Simulation summary

compound & symmetry & functional & formation enthalpy [eV/atom] \\
\hline
AgBF4 & Cmcm & PBEsol & -2.27 \\